Holes in Sr4Nb2O9 (P63/m) was studied in r2SCAN + spin-orbit coupling (remark: The holes are so heavy that they may hop rather than move in bands, which the calculation assumes), where its maximum power factor per unit relaxation time (PF/τ) at 300 K equals 12 ×10¹⁰ W/(m K² s), its maximum power factor per unit relaxation time (PF/τ) at 600 K equals 11 ×10¹⁰ W/(m K² s) and its maximum power factor per unit relaxation time (PF/τ) at 900 K equals 11 ×10¹⁰ W/(m K² s).